First-principles data

## TiSi4C5 [No. 160], (0001) in-plane biaxial strain of -2%
PBE results
hole mass (harmonic mean over directions): 0.822 m_e

## Hg2ZnTe3 [No. 5]
PW91 results
remark: doubtful: the gap is so narrow that the bands may be inverted
hole mass (harmonic mean over directions): 0.431 m_e

## GeSiO4 [No. 4], (001) in-plane biaxial strain of +1.5%
GLLB-SC results
remark: doubtful
hole mass (harmonic mean over directions): 2.666 m_e

## PbMg3S2Se2 [No. 65]
LDA (VWN) results
hole mass (harmonic mean over directions): 0.491 m_e